Calculated properties

DFT (r2SCAN) run on Rh3InGa2 (P4/mmm, No. 123) finished: unscreened Drude plasma energy = 5.17 eV, smallest principal Drude plasma energy ħω_p = 4.94 eV, energy of the lowest plasmon mode = 18.43 eV, absorptance averaged over the solar spectrum in the opaque limit = 46 %, luminous transmittance of a 10 nm thick film = 28 %, width of the hyperbolic region = 0.00 eV
DFT (r2SCAN) run on AgZn4Al5 (C2/m, No. 12) finished: unscreened Drude plasma energy = 10.04 eV, smallest principal Drude plasma energy ħω_p = 9.46 eV, energy of the lowest plasmon mode = 14.58 eV, Q_LSP (−ε′/ε″) at 633 nm = 1.2, absorptance averaged over the solar spectrum in the opaque limit = 13 %, luminous transmittance of a 10 nm thick film = 14 %